Calculated properties

| formula | space group | system | method | remark | result |
|---|---|---|---|---|---|
| diamond cubic Si | Fd-3m | interstitial Mn, charge +1, spin 2, about C3v symmetry, nucleus: Si with 4 Si at 2.35 to 2.36 Å, 4.53 Å from the atom with the most spin, mean of 6 alike | PBEsol on HSE06 geometries | the isotropic part lacks core polarization | ²⁹Si Fermi contact term -2.58 MHz; anisotropic ²⁹Si hyperfine constant b (A∥ = a + 2b) -0.28 MHz |
| InGaZnO4 in a low-density amorphous state at 5.53 g/cm³ | - | O atom (bonded to 3 In and 1 Zn; 3.71 Å from the defect) at an O vacancy (charge 0; the missing O was bonded to 3 In and 1 Ga; nearest metals In at 2.2 Å, Ga at 2.2 Å, In at 2.4 Å, In at 2.8 Å and In at 3.0 Å) | DFT-r2SCAN | not checked against measurements; a learned potential made the glass; with the core hole its sign may differ | initial-state contribution to the O 1s binding energy shift from the average over O atoms in the defect-free film 0.47 eV; ΔE_B(O 1s, initial state) with respect to the same site in the defect-free cell 0.16 eV |
| Ga2O3 in the amorphous state | - | O atom (bonded to 3 Ga; 3.61 Å from the defect) at an O vacancy holding one H (charge -1; as H on metal; the missing O was bonded to 3 Ga; nearest metals Ga at 1.1 Å, Ga at 1.6 Å, Ga at 2.5 Å, Ga at 3.1 Å and Ga at 3.4 Å) | DFT-r2SCAN | not checked against measurements; a learned potential made the glass; metals trap two of the electrons, and in HSE06 such forms are almost never as stable as charge +1; without the cell's charged background, about 0.2 eV higher per unit of positive charge; with the core hole its sign may differ | initial-state contribution to the O 1s binding energy shift from the average over O atoms in the defect-free film -0.06 eV; ΔE_B(O 1s, initial state) with respect to the same site in the defect-free cell 0.11 eV |
| SiO2 on Si0.75Ge0.25(001) with the in-plane lattice parameter of the Si0.75Ge0.25 fixed to that of Si | - | Si dangling bond (backed by two Si and one Ge, a centre of the Pb family) near the interface, Si0.75Ge0.25 side of interface 1, d = 0.9 Å | DFT-HSE06 | one site in one model | total spin magnetization in charge state -1 0.00 μ_B; minimum bond length at the Si atom (Si–Si bond), charge state -1 2.311 Å; IAO charge of the Si atom, charge state -1 -0.28 e |